{"formula": "Ce3SiS2", "sg": "Immm", "case": "(103) face", "xc": "r²SCAN+rVV10", "surface energy [J/m²]": 0.85}
{"formula": "Zr4TaC4", "sg": "I4/m", "xc": "r²SCAN", "bulk modulus [GPa]": 203}
{"formula": "AsS2", "sg": "P2_1", "xc": "DD-RSH-CAM with spin-orbit coupling", "calculated excess of the least direct gap over the band gap by DD-RSH-CAM [eV]": 0.00}
{"formula": "PrTeI", "sg": "Pmmn", "xc": "HSE06", "formation energy [eV per atom]": -1.69}
{"formula": "Y2Mo3O12", "sg": "Pba2", "xc": "HSE06", "calculated band gap [eV]": 5.03, "observed": "Y2Mo3O12 (phase not stated): optical gap = 4.1 eV (undoped, sol-gel sample, absorbs water, optical absorption)"}
{"formula": "La2Ir2Sn", "sg": "C2/c", "xc": "r²SCAN+rVV10", "calculated band gap [eV]": 0.00}
{"formula": "TiGa15Bi8P8", "sg": "C2", "case": "(20-3) face", "xc": "r²SCAN+rVV10", "surface energy [J/m²]": 0.71}
{"formula": "CaFeO(AsO4)", "sg": "P2_12_12_1", "xc": "r²SCAN+U", "volume [Å³ per atom]": 12.6}
{"formula": "Pm4HgSe3", "sg": "I4/mmm", "xc": "r²SCAN+rVV10", "remark": "92% if the elements aren't told apart", "share of the equilibrium shape on its main form of face [%]": 63}
{"formula": "Sr2Zn5Si3", "sg": "P4mm", "xc": "RPBE", "remark": "+0.21 eV on another face", "adsorption energy of N by RPBE [eV]": -0.31}
{"formula": "TaB", "sg": "Cmcm", "case": "face: (0 1 0)", "xc": "r²SCAN", "share of the equilibrium shape on {010} [%]": 11}
{"formula": "K2Si", "sg": "R-3m", "case": "(0001) face", "xc": "r²SCAN+rVV10", "surface energy [J/m²]": 0.22}
{"formula": "Li2In2GeSe6", "sg": "Cc", "case": "(11-1) face", "xc": "r²SCAN", "surface energy [J/m²]": 0.36}
{"formula": "Rh4In3Ga", "sg": "P4/mmm", "xc": "r²SCAN", "density [g/cm³]": 10.90, "energy above competing phases [meV/atom]": 6, "cohesive energy [eV/atom]": 4.54, "states at Fermi level [per eV per atom]": 0.29}
{"formula": "Hf7SiO16", "sg": "P1", "xc": "HSE06", "calculated band gap with spin-orbit coupling [eV]": 6.09}
{"formula": "MgPt6Al8", "sg": "R-3", "case": "(11-20) face", "xc": "r²SCAN", "work function [eV]": 4.11}
{"formula": "TiMoTc", "sg": "Cmcm", "case": "(031) face", "xc": "r²SCAN+rVV10", "work function [eV]": 3.77}
{"formula": "FeSbTe", "sg": "P2_1/c", "xc": "r²SCAN", "shear modulus [GPa]": 63, "Young's modulus [GPa]": 145}
{"formula": "DyScTe", "sg": "P4/nmm", "case": "(001) surface", "xc": "RPBE", "adsorption energy of O by RPBE [eV]": -2.093, "adsorption energy of OOH by RPBE [eV]": 1.57, "adsorption energy of O less that of OOH by RPBE [eV]": -3.67}
{"formula": "TlCaHfF7", "sg": "Cmcm", "xc": "r²SCAN", "adsorption energy of CO by the try's functional [eV]": -0.28, "length of the adsorbed CO's bond [Å]": 1.124}
{"formula": "Cd4BeTe5", "sg": "R3m", "xc": "G0W0 with spin-orbit coupling", "calculated band gap [eV]": 1.68}
{"formula": "ZrTaN", "sg": "P4/nmm", "case": "(001) face", "xc": "r²SCAN", "remark": "on (001), O next to Zr, H to N and Zr", "barrier to splitting adsorbed H2O in r2SCAN [eV]": 0.19, "transition-state energy for splitting H2O in r2SCAN [eV]": -0.495}
{"formula": "Ba8Zn15SnO24", "sg": "Fmm2", "case": "(111) face", "xc": "r²SCAN", "surface energy [J/m²]": 0.68}
{"formula": "PtCu3", "sg": "C2/m", "xc": "r²SCAN", "density [g/cm³]": 12.73, "cohesive energy [eV/atom]": 4.46, "states at Fermi level [per eV per atom]": 0.332}
{"formula": "orthorhombic Cd2SnO4", "xc": "HSE06", "calculated band gap [eV]": 2.09}
{"formula": "Ho3ONSe2", "sg": "C2/m", "xc": "HSE06", "remark": "4f levels left out", "calculated least direct gap [eV]": 2.99}
{"formula": "Li4Mg", "sg": "R-3m", "xc": "r²SCAN+rVV10", "formation energy [eV per atom]": -0.01}
{"formula": "Sr6P3N", "sg": "R-3", "xc": "r²SCAN", "bulk modulus [GPa]": 36}
{"formula": "Sc2InS4", "sg": "Fd-3m", "xc": "r²SCAN", "shear modulus [GPa]": 21, "Young's modulus [GPa]": 57}
{"formula": "Na2Ba2Mg15", "sg": "R-3m", "case": "(11-23) face", "xc": "r²SCAN+rVV10", "surface energy [J/m²]": 0.73}
{"formula": "NaNi3O4", "sg": "P-1", "xc": "r²SCAN", "elongation of the equilibrium shape": 1.03, "flatness of the equilibrium shape": 1.12, "share of the equilibrium shape on its main form of face [%]": 36, "mean surface energy of the equilibrium shape [J/m²]": 0.767, "formation energy of a 5 nm particle [eV per atom]": -1.189, "sphericity of the equilibrium shape": 0.80}
{"formula": "Ni3O4", "sg": "Cmmm", "xc": "r²SCAN", "elongation of the equilibrium shape": 1.14, "flatness of the equilibrium shape": 1.11, "mean surface energy of the equilibrium shape [J/m²]": 1.32, "formation energy of a 5 nm particle [eV per atom]": -1.006}